crystal & symmetry & case & theory & remark & result \\
\hline
Zr6NbMoC8 & C2/m & neutral Nb-on-Zr antisite (site 3 of 3), 48-atom cell & optB88-vdW & - & electronic density of states near the Fermi level (within about 0.4 eV) 0.269 states/eV per atom \\
V3Cr3Mn2 & Pmmm & neutral Va_V (site 3 of 3), simulation box of 32 atoms & optB86b-vdW & - & electronic density of states near the Fermi level (within about 0.4 eV) 0.804 states/eV per atom \\
TiHfCN & Pmm2 & - & SCAN+rVV10 & - & electronic density of states near the Fermi level (within about 0.4 eV) 0.269 states/eV per atom \\
MgLa2CBi & P4/mmm & - & DFT (LDA) & - & electronic density of states near the Fermi level (within about 0.4 eV) 0.440 states/eV per atom \\
VMnIrNi & Pmmm & neutral Va_Ni, simulation box of 32 atoms & DFT (r2SCAN) & doubtful & electronic density of states near the Fermi level (within about 0.4 eV) 0.766 states/eV per atom; spin polarization P close to the Fermi level -39.58 %; net spin magnetization integrated over the cell 19.5 μB; max. atomic spin moment m_s 3.468 μB \\
Ru2B3 & P63/mmc & - & WC & - & electronic density of states near the Fermi level (within about 0.4 eV) 0.210 states/eV per atom \\
NbIr2Rh & P4/mmm & neutral Ir_Nb, simulation box of 32 atoms & DFT (r2SCAN) & - & electronic density of states near the Fermi level (within about 0.4 eV) 0.620 states/eV per atom \\
PtPd5Ag4 & P4/mmm & Li_Pd (site 1 of 3), sublattice concentration 1/20 & DFT (PBEsol) & - & electronic density of states near the Fermi level (within about 0.4 eV) 0.797 states/eV per atom \\
Y6Si2AsTe3 & P-1 & neutral Y vacancy (next to 3 Si and 3 Te), 36-atom cell & DFT (r2SCAN) & - & electronic density of states near the Fermi level (within about 0.4 eV) 0.234 states/eV per atom \\
Pt2Te3 & C2/m & Ga_Pt (next to 3 Pt and 3 Te), sublattice concentration 1/12 & optB88-vdW & - & electronic density of states near the Fermi level (within about 0.4 eV) 0.350 states/eV per atom \\
Pt4Cd3Al & Fmmm & - & r²SCAN+SOC & - & electronic density of states near the Fermi level (within about 0.4 eV) 0.245 states/eV per atom \\
CoPt3Ni4 & P4/mmm & Mn_Pt (site 2 of 2), 16.7% Mn-doped & DFT (PBEsol) & - & electronic density of states near the Fermi level (within about 0.4 eV) 1.293 states/eV per atom; spin polarization P close to the Fermi level -37.80 %; net spin magnetization integrated over the cell 13.67 μB; max. atomic spin moment m_s 3.438 μB \\
Ni2Cu3Ag3Al2 & Pm & - & DFT (r2SCAN) & - & electronic density of states near the Fermi level (within about 0.4 eV) 0.540 states/eV per atom; spin polarization P close to the Fermi level -34.83 %; max. atomic spin moment m_s 0.505 μB; alloy formation enthalpy from the R3m parent compounds NiCu3Al and NiAg3Al 30.97 meV atom⁻¹ \\
Sr3TiAl2O9 & P-3m1 & neutral Va_Sr (site 1 of 2), simulation box of 45 atoms & hybrid DFT (HSE06) & - & electronic density of states near the Fermi level (within about 0.4 eV) 0.452 states/eV per atom \\
Y5Si3 & P63/mcm & Sb_Si, sublattice concentration 1/12 & hybrid DFT (HSE06) & - & electronic density of states near the Fermi level (within about 0.4 eV) 0.449 states/eV per atom \\
Mg4Ag3In & P4/mmm & - & hybrid DFT (HSE06) & - & electronic density of states near the Fermi level (within about 0.4 eV) 0.232 states/eV per atom \\
RuPb2 & P4/mmm & - & r²SCAN+SOC & - & electronic density of states near the Fermi level (within about 0.4 eV) 0.932 states/eV per atom \\
ordered Ge3.5Si1.5C2 & Cm & neutral Va_C (site 3 of 4), simulation box of 42 atoms & DFT (PBEsol) & - & electronic density of states near the Fermi level (within about 0.4 eV) 0.240 states/eV per atom \\
Ca2IrB & R3m & Ga_B, sublattice concentration 1/13 & BEEF-vdW & - & electronic density of states near the Fermi level (within about 0.4 eV) 0.582 states/eV per atom \\
Y4SbAsSe2 & P2/m & Sn_Sb, sublattice concentration 1/4 & MS0 & - & electronic density of states near the Fermi level (within about 0.4 eV) 0.325 states/eV per atom \\
AlB2-type yttrium diboride & - & Cl_B, sublattice concentration 1/16 & BEEF-vdW & - & electronic density of states near the Fermi level (within about 0.4 eV) 0.277 states/eV per atom \\
YSc2GaO & Cmcm & - & r²SCAN+rVV10 & - & electronic density of states near the Fermi level (within about 0.4 eV) 0.705 states/eV per atom; alloy formation enthalpy from the Cmcm parent compounds Y3GaO and Sc3GaO 52.73 meV atom⁻¹ \\
Nb8Fe2PdSb4 & C2 & Hf substituting for Nb, 1 in 16 & optB88-vdW & - & electronic density of states near the Fermi level (within about 0.4 eV) 0.763 states/eV per atom \\
TaPd9Zn2 & P4/mmm & neutral Va_Pd (site 1 of 4), simulation box of 48 atoms & hybrid DFT (HSE06) & - & electronic density of states near the Fermi level (within about 0.4 eV) 0.474 states/eV per atom \\
Nb7Mo5 & Cmmm & - & DFT (PBEsol) & - & electronic density of states near the Fermi level (within about 0.4 eV) 0.815 states/eV per atom \\
Ba2Au3Zn4Ge & P-4m2 & Ag_Au (5-fold site), 16.7% Ag-doped & hybrid DFT (HSE06) & - & electronic density of states near the Fermi level (within about 0.4 eV) 0.373 states/eV per atom \\
Pt2Si3 & P63/mmc & - & TASK & - & electronic density of states near the Fermi level (within about 0.4 eV) 0.224 states/eV per atom \\
NbMo6 & R-3 & neutral O interstitial, 35-atom cell & HSE12 & - & electronic density of states near the Fermi level (within about 0.4 eV) 0.412 states/eV per atom \\
InCoF6 & R-3 & Zn_In, sublattice concentration 1/4 & MS-PBEl & doubtful: the cells may differ in a second way, such as a distortion that only some of them made, so their differences needn't come from the stated change & electronic density of states near the Fermi level (within about 0.4 eV) 0.331 states/eV per atom \\
Au5AgGa2 & I4/mcm & neutral Va_Ga, simulation box of 32 atoms & DFT (PBEsol) & - & electronic density of states near the Fermi level (within about 0.4 eV) 0.261 states/eV per atom \\
Ti3W2Rh & P4/mmm & - & DFT (PBEsol) & - & electronic density of states near the Fermi level (within about 0.4 eV) 0.952 states/eV per atom \\
Ba2SrAg6 & P-31m & neutral Sr_Ba, simulation box of 27 atoms & hybrid DFT (HSE06) & - & electronic density of states near the Fermi level (within about 0.4 eV) 0.352 states/eV per atom \\